Simulation summary

* SrLaTi2O5N in Pc: HSEsol average volume per atom 12 Å³/atom
* Tl2Nb2O7 in Ima2: SCAN average volume per atom 14 Å³/atom